Simulation summary

## sodium hydride [Fm-3m], carriers: holes
PBEsol, with HSE06's band energies results
hole mobility from full matrix elements, along the best axis: 15 cm²/(V s)
weighted hole mobility, the mobility times the density-of-states mass to the power 3/2: 210 cm²/(V s)
momentum relaxation time of holes: 12 fs
acoustic phonons' share of the holes' resistance: 65 %
holes' density-of-states mass on HSE06's bands: 5.79 mₑ

## BaGaOSb [Pmn2$_{1}$], carriers: holes
PBEsol, with HSE06's band energies results
hole mobility from full matrix elements, along the best axis: 200 cm²/(V s)
weighted hole mobility, the mobility times the density-of-states mass to the power 3/2: 110 cm²/(V s)
momentum relaxation time of holes: 15 fs
size of the Seebeck coefficient with 10¹⁸ holes per cm³, by that model: 460 μV/K
acoustic phonons' share of the holes' resistance, to the nearest 5%: 0.0 %
holes' density-of-states mass on HSE06's bands: 1.14 mₑ